DFT results

Task: estimate the r2SCANh result for InI2 in Pnna.
Answer: electronic permittivity 4.39, lowest optical vibration at Γ 15 cm⁻¹ and highest vibration at Γ, with the longitudinal shift 199 cm⁻¹

Task: estimate the PBE0 result for trigonal Mo1 O6 Sc2 in P321.
Answer: electronic permittivity 4.78, lowest optical vibration at Γ -19 cm⁻¹ and highest vibration at Γ, with the longitudinal shift 845 cm⁻¹

Q: What does r2SCANh give for Mg14CdZnO16 in P4/mmm?
A: The electronic permittivity is 3.13, the lowest optical vibration at Γ is 124 cm⁻¹ and the highest vibration at Γ, with the longitudinal shift is 722 cm⁻¹.

Task: estimate the r2SCAN meta-GGA result for orthorhombic Ba1 O3 Zn2 in Cmc2_1.
Answer: electronic permittivity 3.98, lowest optical vibration at Γ 63 cm⁻¹ and highest vibration at Γ, with the longitudinal shift 584 cm⁻¹

Task: estimate the HSE06, on the structure from r2SCAN+U result for monoclinic Ba1 Mo2 O14 P3 in Cc.
Answer: electronic permittivity 3.61

Q: What does PBE0 give for powellite (CaMoO4)?
A: The electronic permittivity is 3.50, the lowest optical vibration at Γ is 115 cm⁻¹ and the highest vibration at Γ, with the longitudinal shift is 944 cm⁻¹.

Q: What does HSEsol give for rhombohedral Ba1 O2 Sr1 in R-3m?
A: The electronic permittivity is 3.60, the lowest optical vibration at Γ is 79 cm⁻¹ and the highest vibration at Γ, with the longitudinal shift is 452 cm⁻¹.

Task: estimate the HSEsol result for CuPt-ordered GaAlAs2 in R3m.
Answer: electronic permittivity 9.46, lowest optical vibration at Γ 69 cm⁻¹ and highest vibration at Γ, with the longitudinal shift 394 cm⁻¹

Task: estimate the PBE0 result for rock-salt CaTe.
Answer: electronic permittivity 5.69, lowest optical vibration at Γ 155 cm⁻¹ and highest vibration at Γ, with the longitudinal shift 220 cm⁻¹